Crystal; Space group; System; Method; Remark; Result; observed
Cu2Al3(10-10); #164; thickness t = 7.2 Å; LDA; doubtful: the k-mesh, or the interpolation on it, may be too coarse; mean density of states in a window of roughly ±0.2 eV centred on EF 0.387 states/eV per atom; -
rutile GeO2; P42/mnm; (100) surface, 9.0 Å film; PBE+D3(BJ); -; E_vac − E_VBM 8.11 eV; -
fcc Ir; -; neutral vacancy, 36-atom cell, chemical potentials of the pure elements; AM05; doubtful: it includes the strain energy of another functional's geometry; defect formation energy 2.24 eV; Ir (Fm-3m): vacancy formation energy = 1.97 eV
InGaAlSb3; #44; neutral aluminum self-interstitial, +2% biaxial strain in the (100) plane ({100} in the parent tetragonal cell), 30-atom supercell, referenced to the pure elements; SevenNet-0 (machine-learned potential); -; defect formation energy 1.36 eV; -